- In4Ga3P7 in R3m: GW (G0W0@r2SCAN) calculated energy gap 1.60 eV
- As1 Ga1 In3 P3 in Amm2, under biaxial strain of +3% in the (001) plane, other dimensions fixed: DD-r2SCANH calculated energy gap 0.87 eV
- Na2CdPbO4 in I-42m: TASK calculated energy gap 2.08 eV
- Hg2 S1 Se1 in P-4m2, at the lattice parameters of Cd2SSe: HSE12 calculated energy gap 0.33 eV